Calculated properties

tetragonal Y2Sc4Sn3O2 (I4/mmm, No. 139), (101) surface, slab thickness = 12.8 Å
functional: HSE06
work function: 2.9 eV

orthorhombic Ti2VO6 (Pnnm, No. 58), (010) surface, slab thickness = 9.9 Å
functional: HSE06
surface energy: 0.9 J m-2

Mg5YAg6 (P2/m)
functional: r2SCAN
heat of formation: -0.2 eV per atom

V2MoB4 (Immm), (100) surface, 7.5 Å film
functional: OFR2
work function: 4.6 eV

MoWRu6Ge8 (R3)
functional: HSE06
remark: doubtful: it includes the strain energy of another functional's geometry
heat of formation: -0.3 eV per atom

monoclinic nickel disulfide (NiS2) (P2_1/c, No. 14)
functional: HSE06
calculated energy band gap: 1.4 eV
observed: NiS2 (Pa-3): band gap = 0.27 eV

trigonal Bi4SeS (P-3m1, No. 164), tellurium on the selenium site (Te_Se), site fraction 1/6
functional: PET-OMat-S (machine-learned potential)
substitution energy E_sub: 0.2 eV

monoclinic Sr2CrNbO6 (C2/m, No. 12), neutral vacant oxygen site (Va_O) (5-fold site), pure-element reservoirs, 30-atom supercell
functional: PBEsol
remark: not the ground state
E_form: 5.5 eV

hexagonal Zr4GaN2S (P-6m2, No. 187)
functional: HSEsol
electronic density of states near the Fermi level (within about 0.4 eV): 0.329 states/eV per atom

orthorhombic Cu2SnSeTe2 (Cmc2_1, No. 36)
functional: PBEsol+D3
heat of formation: -0.1 eV per atom

tetragonal RaBe2P2 (I4/mmm, No. 139), (100) surface, slab thickness = 7.5 Å
functional: HISS
conduction band minimum below the vacuum level: 3.6 eV

BaMgCu (P4/nmm)
functional: PET-MAD-S 1.6 (machine-learned potential)
remark: doubtful: it relaxed to a cell whose proportions differ from the given one's by over 8%
atomic volume: 29 Å³/atom

orthorhombic Pb4Se3Te (Imm2, No. 44), (100) surface, slab thickness = 9.3 Å
functional: HSE06
calculated energy band gap: 0.9 eV

rhombohedral Ti4Mo3 (R-3m, No. 166)
functional: r2SCAN+SOC
electronic density of states near the Fermi level (within about 0.2 eV): 1.505 states/eV per atom

rhombohedral La8AsTe4S3 (R-3m, No. 166)
functional: HSE06
electronic density of states near the Fermi level (within about 0.4 eV): 0.348 states/eV per atom

fluorite americium dioxide, neutral vacant oxygen site (Va_O), 24-atom host supercell
functional: r2SCAN
total magnetization of the cell: 42 μ_B
largest atomic spin magnetic moment: 5.531 μ_B

rhombohedral InNiO3 (R3c, No. 161)
functional: HSE06
remark: doubtful
calculated largest energy gap near the Fermi level: 0.523 eV
calculated highest occupied to lowest unoccupied eigenvalue gap: 0.000 eV

Ca2AgSi3 (Fmmm), Sn substituting for Si (site 2 of 2), 1 in 12
functional: HSE06
electronic density of states near the Fermi level (within about 0.4 eV): 0.151 states/eV per atom

orthorhombic Y3GaSe6 (Cmc2_1, No. 36)
functional: MACE-MPA-0 (machine-learned potential)
heat of formation: -1.6 eV per atom

orthorhombic ScPdAg (Cmcm, No. 63), neutral silver antisite on the palladium site (Ag_Pd), 36-atom host supercell
functional: MS-B86bl
electronic density of states near the Fermi level (within about 0.4 eV): 0.459 states/eV per atom

LaI3 (Cmcm), sheet, 3 layers
functional: HSE06+D3(BJ)
conduction band minimum below the vacuum level: 3.8 eV

Sc4C2SSe (P-6m2), (11-20) surface, 8.6 Å film
functional: HISS+SOC
remark: doubtful: this k-mesh is coarse for a metal
conduction band minimum below the vacuum level: 3.5 eV

Hf2Zr2VSe10 (C2/m)
functional: optB88-vdW
electronic density of states near the Fermi level (within about 0.4 eV): 0.327 states/eV per atom
spin polarization around the Fermi energy: 64.37 %
largest atomic spin magnetic moment: 1.449 μ_B

orthorhombic MgZnS2 (Pnma, No. 62), (001) surface, slab thickness = 13.7 Å
functional: PBEsol
ionisation energy: 5.9 eV

orthorhombic Cu3SbS4 (Pmn2_1, No. 31), hafnium on the antimony site (Hf_Sb), site fraction 1/4
functional: HSE12s
electronic density of states near the Fermi level (within about 0.4 eV): 0.322 states/eV per atom

monoclinic MnSn2O2Cl2 (C2/m, No. 12), ultrathin sheet, 2 ML
functional: r2SCAN
remark: not the ground state
net spin moment: 0.7 μB per atom

SrCa7 (Fm-3m), La substituting for Sr, 1 in 4
functional: r2SCAN
electronic density of states near the Fermi level (within about 0.4 eV): 1.156 states/eV per atom

trigonal Zr3Co2Cu3 (P31m, No. 157), neutral vacant zirconium site (Va_Zr), 24-atom host supercell
functional: rev-vdW-DF2
electronic density of states near the Fermi level (within about 0.4 eV): 0.780 states/eV per atom

monoclinic SrSnS2 (P2_1/m, No. 11)
functional: optB86b-vdW
remark: doubtful: it includes the strain energy of another functional's geometry
heat of formation: -1.5 eV per atom

YCo2In (Pmma), Ag substituting for In, 1 in 8
functional: r2SCAN
electronic density of states near the Fermi level (within about 0.4 eV): 0.652 states/eV per atom
spin polarization around the Fermi energy: -30.10 %
largest atomic spin magnetic moment: 1.934 μ_B

trigonal CaMn2Sb2 (P-3m1, No. 164), (11-20) surface, slab thickness = 8.3 Å
functional: LDA
remark: not the ground state
electronic density of states near the Fermi level (within about 0.2 eV): 1.025 states/eV per atom
spin polarization around the Fermi energy: -23.75 %
largest atomic spin magnetic moment: 3.610 μ_B

monoclinic AsSb4P (Cm, No. 8)
functional: r2SCAN-L
remark: doubtful: it includes the strain energy of another functional's geometry
heat of formation: 0.1 eV per atom